Calculated properties

SOGGA gives Pb2CdS2Se (space group C2, monoclinic) a harmonic mean of the directional hole effective masses of 0.250 m₀.
GGA-PBEsol gives ordered In0.2Ga0.8P (space group Cm, monoclinic) (on the lattice of InGa4As5) a harmonic mean of the directional hole effective masses of 0.115 m₀.
r2SCAN+D3(BJ) predicts that C11H17NO3 (space group P1) (remark: doubtful) has a harmonic mean of the directional hole effective masses of 4.505 m₀.
rev-vdW-DF2 predicts that PbMgSe2 (space group Amm2, orthorhombic) (on the lattice of PbCdSe2) has a harmonic mean of the directional hole effective masses of 0.174 m₀.
vdW-DF-C09 gives Ba2SrTi3O9 (space group Cm, monoclinic) a harmonic mean of the directional hole effective masses of 1.134 m₀.
GGA-PBEsol gives Cd4SnSe5 (space group I-4, tetragonal) (on the lattice of Cd4ZnSe5) a harmonic mean of the directional hole effective masses of 2.478 m₀.
r2SCAN+rVV10 gives C8H18N2S4 (space group C2/m, monoclinic) a harmonic mean of the directional hole effective masses of 2.641 m₀.
mBEEF gives Cd2Zn2Se3Te (space group C2, monoclinic) (+0.5% biaxial strain in the (001) plane) a harmonic mean of the directional hole effective masses of 0.271 m₀.
r²SCAN gives tricalcium tungstate (space group P21/c, monoclinic) (+2.4% uniaxial strain along [100]) (remark: doubtful) a harmonic mean of the directional hole effective masses of 3.790 m₀.
GLLB-SC predicts that CaSn2Te3 (space group P-3m1) (-1% biaxial strain in the (0001) plane) has a harmonic mean of the directional hole effective masses of 0.162 m₀.
GGA-PBEsol predicts that Ba2HfGeO6 (space group P4/mmm, tetragonal) has a harmonic mean of the directional hole effective masses of 1.330 m₀ and a median optical transition energy of 8.839 eV.
DFT-LDA predicts that C7H3ClN2O2 (space group P-1) (remark: doubtful) has a harmonic mean of the directional hole effective masses of 3.655 m₀.